Simulation summary

compound	symmetry	system	method	remark	result
thermal (plasma-free) ALD of Ir on Ir(111), Ir(CH$_{2}$CHCH$_{2}$)(CO)$_{3}$ + NH$_{3}$ chemistry	-	doses: 10 Pa for 2 s then 100 Pa for 10 s, with 5 s purges	a mean-field microkinetic model on rev-vdW-DF2 (worse than guessing on published processes)	this model missed its lab check; the model has no sink for the precursor's carbon, so any that stays limits growth; no growth of Ir, with solid C favoured; that may be false, as this functional puts deposition too far uphill; a gap in growth may be false, as a full layer can jam in the model	net Ir gain per ALD cycle at a substrate temperature of 200 °C 0.10 atoms/nm²
theta-aluminium oxide	-	interstitial H atom next to an interstitial H atom, charge -1, spin 1/2, about C1 symmetry, nucleus: O with 3 Al at 1.76 to 1.86 Å, 2.34 Å from the atom with the most spin	PBEsol on HSE06 geometries	this charge is never the stable one	isotropic hyperfine parameter a for ¹⁷O -29.7 MHz; uniaxial hyperfine constant b of the oxygen-17 nucleus (A∥ = a + 2b) -7.66 MHz; electric quadrupole interaction constant eQV_zz/h of O-17 3.42 MHz; spin-up minus spin-down electron count in the atom's Voronoi cell 0.046 electrons
NiI2 adsorbed on Al-terminated NiAl(100)	-	-	detailed balance with unit sticking on RPBE//rev-vdW-DF2	the same calculation in rev-vdW-DF2 missed its lab check on binding energies	log10 of the desorption rate constant in s⁻¹ at 200 °C -27.5; log10 of the desorption rate constant in s⁻¹ at 300 °C -19.7; log10 of the desorption rate constant in s⁻¹ at 400 °C -14.2
HCOOH(ads) → COOH(ads) + H(ads) on Me-amd-precovered (3.1 nm⁻²) Ru(0001)	-	1.59 nm² cell, Me-amd: N,N'-dimethylacetamidinate	rev-vdW-DF2	not checked against measurements	reaction energy for separately adsorbed reactants and products -0.87 eV
TiN/o-HfO$_{2}$/TiN stack in short circuit ((001)-oriented Pca2_1 film, Ti-terminated (111) electrodes)	-	monodomain film of 10 cation layers, rocksalt TiN electrodes strained to the film lattice, sharp interfaces, P relative to cubic fluorite	RPBE on r²SCAN+rVV10 geometries	the same calculation in r2SCAN+rVV10 missed its lab check; includes any change in the interface's bonding	electron barrier change ΔΦ$_{n}$ upon polarization switching (away from the electrode minus toward it) -0.09 eV
wurtzite GaN	P63mc	K on Ga's site, charge 0, spin 1, about Cs symmetry, nucleus: Ga with 4 N at 1.93 to 1.94 Å, 1.94 Å from the atom with the most spin, mean of 2 alike	r²SCAN on HSE06 geometries	the isotropic part lacks core polarization; in a test radical the isotropic part was over 25% off the all-electron value	gallium-69 contact hyperfine constant -45.7 MHz; Ga-69 dipolar hyperfine constant A$_{dip}$ (A∥ = A$_{iso}$ + 2A_dip) -0.82 MHz
gaseous nitrogen trifluoride (NF3)	-	N atom (bonded to 3 F), isolated, in vacuum	all-electron r²SCAN ΔSCF on r²SCAN+rVV10 geometries	-	N 1s BE shift from N with 3 bonded H neighbors in NH$_{3}$ vapor 8.73 eV
amorphous In-Zn oxide (In:Zn = 1:1)	-	Zn atom (neighbours O at 1.99, 2.01, 2.03 and 2.08 Å; nearest metal Zn at 2.96 Å; 2.26 Å from the defect) at interstitial H (charge +1; as a hydroxyl; nearest metals Zn at 2.3 Å, Zn at 2.3 Å, Zn at 2.6 Å, In at 2.6 Å and In at 2.8 Å)	HSE06 on r²SCAN geometries	such values missed their lab check; a learned potential made the glass	⁶⁷Zn quadrupole coupling constant (C_Q) 21.9 MHz; quadrupole asymmetry parameter η 0.46
Zn4 cluster on Cu(100)	-	adsorbed without reacting with the surface	DFT-PBEsol	the same calculation in r2SCAN+rVV10 missed its lab check; a larger cell may hold a lower, longer shape	E$_{upright}$/heaped − E$_{flat}$ 1.13 eV
HfO$_{2}$/SiO$_{2}$ gate stack on Si(001)	-	O atom (bonded to 1 Si at 1.69 Å and 2 Hf at 2.08 to 2.31 Å; 2.5 Å from the defect's centre; 0.2 Å into the amorphous SiO2 from the SiO2/HfO2 interface nearest the channel's upper face) at an O vacancy (charge 0; 2.1 Å into the amorphous SiO2 from the SiO2/HfO2 interface nearest the channel's upper face) in a stack	HSE06 ΔSCF	atoms' shifts narrowly missed their lab check; one small model of the interface	change in the same atom's O 1s binding energy on introducing the defect -0.26 eV
monoclinic zirconium oxide	-	interstitial C atom, spin magnetic moments of 1 and 0 μB in charge states +3 and +2, respectively, metastable in charge state +3	hybrid DFT (HSE06)	one charge is never the lowest (negative U)	(3+/2+) charge transition level above the VBM 1.00 eV; (3+/2+) charge transition level below the CBM 4.29 eV
hydroxylated α-cristobalite SiO$_{2}$(101) (single silanols, 4.9 OH/nm²)	-	band of the bend of OH bonded to Hf and Si (mixed with the Si-O stretch of O bonded to Hf and Si; 2 modes per cell) at the reacting site after the step O-HfI3* + NH3 → O-HfI2(NH2)* + HI (earlier: HfI4 binds at O-H and loses I as HI), computational cell 1.6 nm² in area	r²SCAN+rVV10	not checked against measurements; the product may have lower forms	I$_{IR}$ per cell (E ⊥ surface) 580 km/mol
4H-silicon carbide	-	Sc on the Si site next to Cl on the C site, 4H polytype, charge +1, spin 1/2, on the quasi-cubic site of C and the quasi-cubic site of Si, about Cs symmetry, nucleus: Si with 4 C at 1.87 to 1.90 Å, 3.15 Å from the atom with the most spin, mean of 2 alike	DD-PBE0 on HSE06 geometries	the isotropic part lacks core polarization	²⁹Si a$_{iso}$ -28.7 MHz; anisotropic part b of the silicon-29 hyperfine interaction (where A∥ = a + 2b) -1.46 MHz
gas-phase oxidative addition CoCp(CO) + GeH4 → CoH(GeH3)Cp(CO)	-	-	collision-limit rate theory on CCSD(T)//ωB97X-D3(BJ)	the same calculation in ωB97M-V missed its lab check on rates; no saddle was found, and the real rate may be far lower; needs a change of spin, so may be far slower; may be far slower at low pressure	log₁₀ k$_{∞}$ at 100 °C (upper limit, singlet PES, k$_{∞}$ in cm³ molec⁻¹ s⁻¹) -9.5; log₁₀ k$_{∞}$ at 200 °C (upper limit, singlet PES, k$_{∞}$ in cm³ molec⁻¹ s⁻¹) -9.5; log₁₀ k$_{∞}$ at 300 °C (upper limit, singlet PES, k$_{∞}$ in cm³ molec⁻¹ s⁻¹) -9.4; log₁₀ k$_{∞}$ at 400 °C (upper limit, singlet PES, k$_{∞}$ in cm³ molec⁻¹ s⁻¹) -9.4
protonolysis reaction InF3 + (CH3)2NNH2 → In(CH3N(CH3)NH)F2 + HF in the gas phase	-	-	PBE0-D3(BJ)//ωB97X-D3(BJ)	-	ΔH$_{r}$(T = 298 K) 3.9 kJ mol⁻¹
amorphous In-Ga-Zn oxide (In:Ga:Zn = 10:1:1)	-	In atom (bonded to 6 O at 2.12 to 2.43 Å), defect-free, quenched sample 5	DFT (r2SCAN)	such values missed their lab check, which had only other elements; a learned potential made the glass; the sign means little, as η is near 1	nuclear quadrupole interaction constant C_Q(¹¹⁵In) -199 MHz; quadrupole asymmetry parameter η 0.91
amorphous InGaZnO$_{4}$ (a-InGaZnO$_{4}$)	-	Ga atom (bonded to 5 O; 3.92 Å from the defect) at an O vacancy holding one H (charge -1; as H on metal; the missing O was bonded to 3 In and 1 Zn; nearest metals In at 1.7 Å, Zn at 1.7 Å, In at 2.1 Å, In at 2.5 Å and Ga at 3.6 Å)	DFT (r2SCAN)	not checked against measurements; a learned potential made the glass; it may ionize in a larger cell; metals trap two of the electrons, and in HSE06 such forms are almost never as stable as charge +1; without the cell's charged background, about 0.2 eV higher per unit of positive charge; with the core hole its sign may differ	initial-state chemical shift of the Ga 1s binding energy from its mean in the defect-free film -0.01 eV; initial-state Ga 1s core-level binding energy shift relative to the same atom in the defect-free structure -0.03 eV
reaction H2O* + O* → 2 OH* on Si-terminated TaSi2(10-12) precovered with 11.8 O per nm²	-	slab area 1.53 × 10⁻¹⁴ cm² per cell	r²SCAN+rVV10//rev-vdW-DF2	the same calculation in rev-vdW-DF2 missed its lab check on clean surfaces' barriers; the surface itself rearranges; the layer rearranges into a lower form than its reference; the layer has a lower arrangement that the search missed; the barrier may be too low, as DFT didn't follow the whole path	reaction barrier referenced to the separately adsorbed reactants 0.60 eV; reverse activation barrier from the separately adsorbed products 2.18 eV
ordered Mg$_{0.125}$Zn$_{0.875}$Se	F$\bar{4}$3m, #216	Gd on the Zn site, alloy with ordered site occupancy, 4b crystallographic site with 4 adjacent selenium atoms, 2.47 Å away on average	DD-RSH-CAM	-	shortest Gd–Se bond length, q = +1 2.71 Å; magnitude of the Gd displacement from its lattice site for defect charge +1 0.04 Å
polar orthorhombic (Pca21) Hf0.5Zr0.5O2 with Mg on 6.25% of the cation sites and compensating vacancies on 3.12% of the O sites	-	clamped to the polar phase's (111) plane at +2% biaxial strain, in its own lowest orientation, one quasi-random Hf15Zr15Mg2O62 cell	DFT (LDA)	not checked against measurements	shortest pseudocubic lattice parameter 5.044 Å; intermediate pseudocubic lattice constant 5.074 Å; largest pseudocubic lattice parameter 5.168 Å
fluorinated bixbyite Y2O3(111), with 3.1 bridging F per nm²	-	Mo atom (in ClMoO2; bonded to 2 O and Cl, and to O of the surface) of reacted MoO2Cl2 (split into ClMoO2 (on O and Y) and Cl (on Y)), coverage 0.52 per nm²	HSE06 ΔSCF on r²SCAN+rVV10 geometries	not checked against measurements; other products may be lower; less sure, as electrons probably drifted into a level that the hole pulls down; less sure for a transition metal in a compound	Mo 3d5/2 binding energy shift with respect to Mo bound to 2 O and 2 Cl atoms in gaseous MoO$_{2}$Cl$_{2}$ -2.01 eV
bare AlN(10-10)	-	N atom (bonded to 2 C and Si, and to Al of the surface) of intact adsorbed SiH3(NMe2), coverage 1.08 per nm²	r²SCAN ΔSCF on r²SCAN+rVV10 geometries	not checked against measurements; at best metastable, as a reacted form is lower	core-level N 1s binding-energy shift (relative to N bonded to 2 C and Si in gaseous SiH3(NMe2)) -0.42 eV; initial-state part of the N 1s shift (relative to N bonded to 2 C and Si in gaseous SiH3(NMe2)) 1.42 eV; final-state (screening) part of the N 1s shift (relative to N bonded to 2 C and Si in gaseous SiH3(NMe2)) -1.84 eV
the reaction HCOOH* → HCO* + OH* on Mo(321) precovered with 3.6 N(CH3)2 per nm²	-	1.11 nm² cell	optB88-vdW//rev-vdW-DF2	not checked against measurements	reaction energy for separately adsorbed reactants and products -1.64 eV
gas-phase dissociative electron attachment e⁻ + VHEt3 → VHEt2⁻ (rearranged) + C2H5	-	-	B2GP-PLYP-D3(BJ)//ωB97X-D3(BJ)	not checked against measurements	reaction threshold energy from thermochemistry at 0 K 1.10 eV